We ran r2SCAN with half a core hole on an O atom (neighbours Zn at 1.93 Å (which has 4 O), Zn at 1.95 Å (4 O), Zn at 2.17 Å (4 O), In at 2.20 Å (5 O); 2.61 Å from the defect) at an O vacancy (charge +2; the missing O was bonded to 1 In and 3 Zn; nearest metals In at 1.9 Å, Zn at 2.2 Å, Zn at 2.6 Å, Zn at 3.0 Å and Zn at 3.3 Å) in a-InZnO (In:Zn = 1:1) (spectral broadening 1 eV, measured ZnO peak used as the energy calibration standard) (remark: such values missed their lab check; a learned potential made the glass; includes a lasting rearrangement of the glass) and found that its leading-edge position of the O K-edge XAS at σ_abs = 0.25 Mb is 531.61 eV, its center of gravity of the O K-edge absorption from 528 to 548 eV is 538.63 eV, its O K-edge NEXAFS peak position (1st of 4) is 534.8 eV, its energy of the 2nd of 4 peaks in the O K-edge XANES is 537.0 eV, its O K-edge absorption peak energy (3rd of 4 peaks) is 542.7 eV and its O K-edge XAS peak position (4th of 4 peaks) is 545.9 eV.